DFT results

r2SCAN+rVV10 gives Nb2BS2 (space group No. 166) a density of 5.29 g/cm³, an energy above competing phases of 159 meV/atom, a cohesive energy of 6.23 eV/atom and a states at Fermi level of 0.33 per eV per atom.